Calculated properties

rev-vdW-DF2 gives ethylcyclopentadienyl adsorbates on ruthenium (10-11) (1.59 nm² cell) (remark: not checked against measurements; a forced packing, past saturation) a mean formation energy per adsorbate (4.4 per nm², against CH4(g) and H2(g)) of 6.43 eV.

optB88-vdW//rev-vdW-DF2 predicts that Cp/Rh(211) (1.78 nm² cell) (remark: not checked against measurements; a forced packing, past saturation) has a mean formation energy per adsorbate (5.1 per nm², against CH4(g) and H2(g)) of 5.11 eV.

rev-vdW-DF2 predicts that CH3CH(CH2)CH3 adlayer on the Al/Rh-terminated RhAl(110) surface (1.01 nm² cell) (remark: not checked against measurements; the surface itself rearranges; at best metastable in rev-vdW-DF2; a forced packing, past saturation) has a mean formation energy per adsorbate (7.9 per nm², against CH4(g) and H2(g)) of 4.86 eV.

r2SCAN+rVV10//rev-vdW-DF2 gives SiH3-covered Si-terminated MnP-type RhSi(011) (cell setting b < a < c) (1.58 nm² cell) (remark: not checked against measurements) a mean formation energy per adsorbate (2.5 per nm², against SiH4(g) and H2(g)) of -1.22 eV, a mean formation energy per adsorbate (3.8 per nm², against SiH4(g) and H2(g)) of -1.11 eV, a mean formation energy per adsorbate (5.1 per nm², against SiH4(g) and H2(g)) of -1.03 eV, a mean formation energy per adsorbate (6.3 per nm², against SiH4(g) and H2(g)) of -0.93 eV, a mean formation energy per adsorbate (7.6 per nm², against SiH4(g) and H2(g)) of -0.78 eV and a mean formation energy per adsorbate (10.1 per nm², against SiH4(g) and H2(g)) of -0.52 eV.

r2SCAN+rVV10//rev-vdW-DF2 predicts that BH(ads) on Cu(111) (0.9 nm² cell) has a mean formation energy per adsorbate (1.1 per nm², against BH3(g) and H2(g)) of -0.39 eV, a mean formation energy per adsorbate (6.7 per nm², against BH3(g) and H2(g)) of -1.17 eV, a mean formation energy per adsorbate (11.1 per nm², against BH3(g) and H2(g)) of -1.16 eV, a mean formation energy per adsorbate (15.5 per nm², against BH3(g) and H2(g)) of -1.08 eV and a mean formation energy per adsorbate (18.9 per nm², against BH3(g) and H2(g)) of -1.03 eV.

r2SCAN+rVV10//rev-vdW-DF2 gives Al(CH3)(ads) on Ni(111) (0.85 nm² cell) (remark: not checked against measurements) a mean formation energy per adsorbate (9.4 per nm², against Al(s), CH4(g) and H2(g)) of -0.73 eV and a mean formation energy per adsorbate (10.6 per nm², against Al(s), CH4(g) and H2(g)) of -0.58 eV.

r2SCAN+rVV10//rev-vdW-DF2 gives an adlayer of atomic I on Si-terminated IrSi(011) (axes b < a < c) (1.57 nm² cell) (remark: not checked against measurements) a mean formation energy per adsorbate (0.6 per nm², against I2(g)) of -1.62 eV, a mean formation energy per adsorbate (2.5 per nm², against I2(g)) of -1.61 eV, a mean formation energy per adsorbate (3.8 per nm², against I2(g)) of -1.61 eV, a mean formation energy per adsorbate (5.1 per nm², against I2(g)) of -1.61 eV, a mean formation energy per adsorbate (6.4 per nm², against I2(g)) of -1.51 eV and a mean formation energy per adsorbate (7.6 per nm², against I2(g)) of -1.44 eV.

optB88-vdW//rev-vdW-DF2 gives an adlayer of MoCp on Mo(111) (1.55 nm² cell) (remark: not checked against measurements; at best metastable in rev-vdW-DF2; a forced packing, past saturation; lies above a mixture of thinner and denser layers in rev-vdW-DF2) a mean formation energy per adsorbate (5.2 per nm², against Mo(s), CH4(g) and H2(g)) of 5.36 eV.

RPBE//rev-vdW-DF2 predicts that Ta adlayer on the Al-terminated Al3Ta(110) surface (1.4 nm² cell) (remark: not checked against measurements; lies above a mixture of thinner and denser layers in rev-vdW-DF2) has a mean formation energy per adsorbate (2.9 per nm², against Ta(s)) of 1.10 eV, a mean formation energy per adsorbate (4.3 per nm², against Ta(s)) of 1.23 eV, a mean formation energy per adsorbate (7.2 per nm², against Ta(s)) of 0.97 eV, a mean formation energy per adsorbate (8.6 per nm², against Ta(s)) of 0.82 eV, a mean formation energy per adsorbate (11.5 per nm², against Ta(s)) of 0.83 eV and a mean formation energy per adsorbate (12.9 per nm², against Ta(s)) of 0.77 eV.

RPBE//rev-vdW-DF2 gives CH3C adlayer on the Al/Ni-terminated NiAl(110) surface (0.94 nm² cell) (remark: not checked against measurements) a mean formation energy per adsorbate (7.5 per nm², against CH4(g) and H2(g)) of 3.03 eV, a mean formation energy per adsorbate (8.5 per nm², against CH4(g) and H2(g)) of 3.10 eV and a mean formation energy per adsorbate (9.6 per nm², against CH4(g) and H2(g)) of 3.44 eV.

r2SCAN+rVV10//rev-vdW-DF2 gives an adlayer of SiF on Si-terminated PtSi(011) (axes b < a < c) (1.58 nm² cell) (remark: not checked against measurements; lies above a mixture of thinner and denser layers in rev-vdW-DF2) a mean formation energy per adsorbate (5.1 per nm², against HF(g), SiH4(g) and H2(g)) of -1.59 eV.

optB88-vdW//rev-vdW-DF2 gives an adlayer of OH on Si-terminated tetragonal MoSi2(112) (1.24 nm² cell) (remark: not checked against measurements; the surface itself rearranges; at best metastable in rev-vdW-DF2) a mean formation energy per adsorbate (14.5 per nm², against H2O(g) and H2(g)) of -1.08 eV and a mean formation energy per adsorbate (19.4 per nm², against H2O(g) and H2(g)) of -0.88 eV.

r2SCAN+rVV10//rev-vdW-DF2 predicts that NH adlayer on the Co/Si-terminated CoSi2(110) surface (1.21 nm² cell) (remark: not checked against measurements; the surface itself rearranges; the thin slab's top layer has slid) has a mean formation energy per adsorbate (15.7 per nm², against NH3(g) and H2(g)) of -0.18 eV.

r2SCAN+rVV10//rev-vdW-DF2 predicts that an adsorbed layer of NH on Si-terminated TaSi2(10-12) (1.53 nm² cell) (remark: not checked against measurements; the surface itself rearranges; lies above a mixture of thinner and denser layers in rev-vdW-DF2) has a mean formation energy per adsorbate (7.9 per nm², against NH3(g) and H2(g)) of -0.70 eV.

optB88-vdW//rev-vdW-DF2 gives N(CH3)2 adlayer/ε-TaN(10-11) (N-terminated) (1.12 nm² cell) (remark: not checked against measurements) a mean formation energy per adsorbate (0.9 per nm², against CH4(g), NH3(g) and H2(g)) of -0.08 eV, a mean formation energy per adsorbate (1.8 per nm², against CH4(g), NH3(g) and H2(g)) of -0.10 eV, a mean formation energy per adsorbate (2.7 per nm², against CH4(g), NH3(g) and H2(g)) of -0.09 eV, a mean formation energy per adsorbate (3.6 per nm², against CH4(g), NH3(g) and H2(g)) of -0.11 eV, a mean formation energy per adsorbate (4.5 per nm², against CH4(g), NH3(g) and H2(g)) of 0.12 eV and a mean formation energy per adsorbate (5.4 per nm², against CH4(g), NH3(g) and H2(g)) of 0.49 eV.

RPBE//rev-vdW-DF2 predicts that Cl/TiSi(210) (atomic adlayer, Si-terminated substrate, b < c < a) (0.97 nm² cell) (remark: not checked against measurements) has a mean formation energy per adsorbate (1.0 per nm², against Cl2(g)) of -2.02 eV, a mean formation energy per adsorbate (2.1 per nm², against Cl2(g)) of -2.00 eV, a mean formation energy per adsorbate (3.1 per nm², against Cl2(g)) of -1.96 eV, a mean formation energy per adsorbate (4.1 per nm², against Cl2(g)) of -1.94 eV, a mean formation energy per adsorbate (6.2 per nm², against Cl2(g)) of -1.71 eV and a mean formation energy per adsorbate (7.2 per nm², against Cl2(g)) of -1.63 eV.

rev-vdW-DF2 predicts that an adlayer of atomic Ru on Ru/Si-terminated CsCl-type RuSi(110) (0.97 nm² cell) (remark: not checked against measurements; lies above a mixture of thinner and denser layers in rev-vdW-DF2) has a mean formation energy per adsorbate (4.1 per nm², against Ru(s)) of 1.58 eV and a mean formation energy per adsorbate (6.2 per nm², against Ru(s)) of 1.37 eV.

RPBE//rev-vdW-DF2 predicts that an adlayer of OH on Si/Ti-terminated C54-TiSi2(131) (axes a < b < c) (1.11 nm² cell) (remark: not checked against measurements) has a mean formation energy per adsorbate (0.9 per nm², against H2O(g) and H2(g)) of -1.18 eV, a mean formation energy per adsorbate (2.7 per nm², against H2O(g) and H2(g)) of -1.18 eV, a mean formation energy per adsorbate (5.4 per nm², against H2O(g) and H2(g)) of -0.87 eV, a mean formation energy per adsorbate (8.1 per nm², against H2O(g) and H2(g)) of -0.76 eV and a mean formation energy per adsorbate (10.9 per nm², against H2O(g) and H2(g)) of -0.60 eV.

rev-vdW-DF2 gives an adlayer of MeCp on Al/Sc-terminated Al3Sc(111) (2.03 nm² cell) (remark: not checked against measurements) a mean formation energy per adsorbate (0.5 per nm², against CH4(g) and H2(g)) of 4.85 eV, a mean formation energy per adsorbate (1.0 per nm², against CH4(g) and H2(g)) of 4.90 eV, a mean formation energy per adsorbate (1.5 per nm², against CH4(g) and H2(g)) of 4.95 eV and a mean formation energy per adsorbate (2.0 per nm², against CH4(g) and H2(g)) of 5.02 eV.

r2SCAN+rVV10//rev-vdW-DF2 gives an adlayer of Cp on Si-terminated NbSi2(10-12) (1.53 nm² cell) (remark: not checked against measurements; the surface itself rearranges) a mean formation energy per adsorbate (5.2 per nm², against CH4(g) and H2(g)) of 6.58 eV and a mean formation energy per adsorbate (5.9 per nm², against CH4(g) and H2(g)) of 6.79 eV.

RPBE//rev-vdW-DF2 gives an adsorbed acac layer on Al/Co-terminated CoAl(110) (1.6 nm² cell, acac: acetylacetonate) (remark: not checked against measurements) a mean formation energy per adsorbate (1.3 per nm², against CH4(g), H2O(g) and H2(g)) of 6.11 eV and a mean formation energy per adsorbate (4.4 per nm², against CH4(g), H2O(g) and H2(g)) of 7.43 eV.

RPBE//rev-vdW-DF2 predicts that P-covered θ-CuAl2(001) surface with Al termination (atomic P adlayer) (1.46 nm² cell) (remark: not checked against measurements; lies above a mixture of thinner and denser layers in rev-vdW-DF2) has a mean formation energy per adsorbate (2.7 per nm², against PH3(g) and H2(g)) of -1.27 eV.

RPBE//rev-vdW-DF2 predicts that OH adlayer on the Ni/Si-terminated NiSi(111) surface (1.16 nm² cell) (remark: not checked against measurements; the surface itself rearranges; lies above a mixture of thinner and denser layers in rev-vdW-DF2; may be far too high, as forms that rebuild the surface were set aside) has a mean formation energy per adsorbate (13.0 per nm², against H2O(g) and H2(g)) of -0.37 eV.

rev-vdW-DF2 gives CH3CH(CH3)O adlayer on the N/Ti-terminated TiN(100) surface (1.07 nm² cell) (remark: not checked against measurements; a forced packing, past saturation) a mean formation energy per adsorbate (7.5 per nm², against CH4(g), H2O(g) and H2(g)) of 2.05 eV.

RPBE//rev-vdW-DF2 predicts that an adlayer of atomic Cl on W(110) (1.14 nm² cell) (remark: lies above a mixture of thinner and denser layers in rev-vdW-DF2) has a mean formation energy per adsorbate (11.4 per nm², against Cl2(g)) of -1.64 eV.

rev-vdW-DF2 gives adsorbed layer of C atoms on Co(0001) (0.85 nm² cell) (remark: not checked against measurements; the surface itself rearranges; may be far too high, as forms that rebuild the surface were set aside) a mean formation energy per adsorbate (11.8 per nm², against CH4(g) and H2(g)) of 1.64 eV and a mean formation energy per adsorbate (14.1 per nm², against CH4(g) and H2(g)) of 1.67 eV.

rev-vdW-DF2 predicts that BH(ads) on Ir(211) (1.09 nm² cell) has a mean formation energy per adsorbate (20.1 per nm², against BH3(g) and H2(g)) of -1.73 eV, a mean formation energy per adsorbate (21.0 per nm², against BH3(g) and H2(g)) of -1.66 eV, a mean formation energy per adsorbate (21.9 per nm², against BH3(g) and H2(g)) of -1.60 eV and a mean formation energy per adsorbate (23.8 per nm², against BH3(g) and H2(g)) of -1.48 eV.

optB88-vdW//rev-vdW-DF2 predicts that an adlayer of atomic N on Al-terminated RuAl(100) (1.07 nm² cell) (remark: not checked against measurements) has a mean formation energy per adsorbate (0.9 per nm², against N2(g)) of -0.66 eV and a mean formation energy per adsorbate (11.2 per nm², against N2(g)) of -0.83 eV.